formula  space group  system  method  conduction band minimum below the vacuum level [eV]
ordered Si0.5Sn0.5(110) surface  F-43m  film thickness: 10.6 Å, termination: H  LAK  3.1